DFT results

Calculations on YMnGe2 (Cmcm, #63) with r²SCAN yield a formation energy of -0.47 eV/atom.

Calculations on CsSr5N10 (P4/mmm, #123) with GGA-PBEsol yield a volume of 17.2 Å³/atom.